Simulation summary

At the PET-OMat-S (machine-learned potential) level, MgHgSe2 (space group #160) (ε_biax = +2% in the (10-10) plane) shows a cell volume per atom of 29.4 Å³/atom.
According to DFT (PBE), LaSc2S4I (space group #123) has a cell volume per atom of 31.0 Å³/atom.
According to PBE+D3(BJ), 1T-SnSe2 (space group P-3m1) (-1% biaxial strain in the (0001) plane) has a ΔE vs. the undeformed cell of 1.962 meV atom⁻¹ and a half-trace of the in-plane stress tensor (compression negative) of -1.185 GPa.
According to DFT (PBE), Ni2Pd2Si3Ge (space group Pm) has a density of states within about 0.2 eV of the Fermi energy of 0.313 states/eV per atom.